Compound & Symmetry & Theory & Result \\
\hline
monoclinic ScBiO₃ & - & r²SCAN shifted to the HSE06 gap & refractive index at long wavelengths 2.26; electronic permittivity 5.11; refractive index at 589 nm 2.34; birefringence at long wavelengths 0.059; birefringence at 589 nm 0.070; Abbe number 23 \\
FeV₂P₃O₁₂ & #2 & r²SCAN+U shifted to the HSE06 gap & refractive index at long wavelengths 2.02; electronic permittivity 4.09; refractive index at 589 nm 1.33; birefringence at long wavelengths 0.236; birefringence at 589 nm 0.890; onset of direct absorption at 1 per μm 1.43 eV \\